First-principles data

compound, space group, system, theory, density of states within about 0.2 eV of the Fermi energy [states/eV per atom], average vF [10⁵ m/s]
ordered Ge0.75Sn0.25, "Fm-3m, no. 225", in the unit cell of Ni3Sn, LAK, 0.382, 16.25